1. CuAu-I ordered In₀.₅Ga₀.₅As (P-4m2, no. 115), Si_In-Zn_Ga associate, In and Ga in alternate (001) planes (the real alloy is mostly random), charge 0: r2SCAN (remark: such values missed their lab check; one k-point can split like atoms by about 0.3 eV) initial-state shift in As 3d core-electron binding energy (ΔCEBE) from its perfect-crystal value, for a single atom 1.3 Å from the defect center 0.14 eV, initial-state shift in As 3d core-electron binding energy (ΔCEBE) from its perfect-crystal value, for a single atom 3.1 Å from the defect center 0.40 eV, initial-state ΔEB(As 3d), defective minus perfect crystal, for a single atom 3.2 Å from the defect centre (lower signed value of 2 site types there) -0.29 eV, As 3d BE(defective) − BE(pristine), initial state only, single atom, higher-valued of 2 kinds of site at 3.2 Å from the defect centre 0.42 eV, initial-state shift in As 3d core-electron binding energy (ΔCEBE) from its perfect-crystal value, for a single atom 3.3 Å from the defect center -0.32 eV, initial-state ΔEB(As 3d), defective minus perfect crystal, for a single atom 4.3 Å from the defect centre (lower signed value of 2 site types there) -0.30 eV